ZnSnAsP [Cc], (010) surface, 12.2 Å film / WC / electron affinity 4.38 eV
La3LuO6 (010) [Cm, no. 8], slab thickness = 3.8 Å / LDA / electron affinity 1.69 eV
Cs2AgCuO2 [C2/m], (010) surface, 11.8 Å film / PBE / electron affinity 1.53 eV
ordered GeS0.25Se0.75, two-dimensional (2D) nanosheet / HSE06 / electron affinity 3.02 eV
geikielite (MgTiO3) [R-3, no. 148], (0001)-oriented surface, slab thickness = 9.2 Å / PBE+U / electron affinity 1.58 eV
orthorhombic tridymite (SiO2) [C222_1, no. 20], (110)-oriented surface, slab thickness = 13.2 Å / HSE06@PBE / electron affinity 4.41 eV; vs lab value: SiO2 (phase not stated): electron affinity 0.9 eV
Sn3Se4S2 [P-1, no. 2], two-dimensional (2D) nanosheet, 2L / r²SCAN+D3(BJ) / electron affinity 5.23 eV
Sr2OS (11-20) [R-3m, no. 166], slab thickness = 5.9 Å / PBE0@PBE / electron affinity 1.71 eV
fcc LaH3 (110), slab thickness = 11.7 Å / r²SCAN / electron affinity 1.64 eV
AlB3P2As2 (11-20) [R3m, no. 160], slab thickness = 6.8 Å / LDA / electron affinity 4.92 eV
zincospiroffite (Zn2Te3O8), (001)-oriented surface, slab thickness = 17.3 Å / HSE06@PBE / electron affinity 2.21 eV
ordered Sn0.5Ge0.5Se0.75S1.25, two-dimensional (2D) nanosheet / PBE (remark: doubtful) / electron affinity 5.59 eV
LiCoO2 (11-20) [P6_3mc, no. 186], slab thickness = 7.1 Å / revTPSS / electron affinity 4.40 eV
Sn2S3Se [Pm], sheet, 1 layer / PBE+D3(BJ) (remark: doubtful) / electron affinity 5.13 eV
Al2PAs [R3m], (11-20) surface, 5.9 Å film / PBEsol / electron affinity 5.21 eV
rock-salt CsCl [Fm-3m], (110) surface, 7.3 Å film / PBEsol / electron affinity 1.35 eV
LiZnPS4 (100) [I-4, no. 82], slab thickness = 8.6 Å / PBE / electron affinity 3.33 eV
ordered Ga0.75Al0.25N (11-20) [P3m1, no. 156], slab thickness = 4.7 Å / rev-vdW-DF2 / electron affinity 4.36 eV
Cd2ZnSSe2 (100) [I-4m2, no. 119], slab thickness = 6.3 Å / HSE06@PBE / electron affinity 3.80 eV
AlGa5Se6, two-dimensional (2D) nanosheet / LAK (remark: doubtful) / electron affinity 3.35 eV
BiSbTe3 [P2/m, no. 10], two-dimensional (2D) nanosheet, 2L / PBE+D3(BJ) / electron affinity 4.35 eV
InS [P63/mmc], sheet, 2 layers / PBE+D3(BJ) / electron affinity 4.74 eV
PtS2 [P-3m1, no. 164], two-dimensional (2D) nanosheet, 3L / r²SCAN+rVV10 / electron affinity 4.95 eV
ordered ZnSe0.5Te0.5 (11-20) [P3m1, no. 156], slab thickness = 10.3 Å / LDA / electron affinity 3.97 eV